Computed values

W on Ga's site with added F near the interface of amorphous Al2O3 on amorphous InGaZnO4, 2.4 Å into the amorphous InGaZnO4 from interface 1 | r²SCAN (remark: one site in one model; includes a wider rearrangement of the stack; not checked against measurements) | fluorine binding energy with respect to interstitial F 6.3 Å into amorphous InGaZnO4 (positive = bound), Fermi level at the valence-band maximum of amorphous InGaZnO4: 0.87 eV | energy to release F to an interstitial site 6.3 Å into amorphous InGaZnO4, Fermi level at mid-gap of amorphous InGaZnO4: 1.65 eV | Eb (positive if bound) vs. interstitial F 6.3 Å into amorphous InGaZnO4, EF at the conduction band minimum of amorphous InGaZnO4: 1.65 eV